Simulation summary

When triclinic AgAl2Ga5 in P1, No. 1 is calculated with r²SCAN, the Bader volume averaged over Ag sites is 19.6 Å3, the Bader volume averaged over Ga sites is 18.7 Å3 and the Bader volume averaged over Al sites is 14.2 Å3.